First-principles data

## Ru(acac)2(CO)2* → Ru(CH3C(O)CHC(CH2)O)(acac)(CO)2* + H* on Ru(0001)/C2H5 (4.4 C2H5 per nm²), 1.59 nm² cell, acac: acetylacetonate
rev-vdW-DF2 results
remark: this method missed its lab check on clean surfaces' barriers; the layer rearranges into a higher form than its reference, and a lower one may exist; the search may have missed a lower arrangement of the layer
activation energy from the adsorbed reactant: 0.00 eV
transition-state destabilization relative to the clean surface, both energies referenced to the gas (positive = less stable): 1.42 eV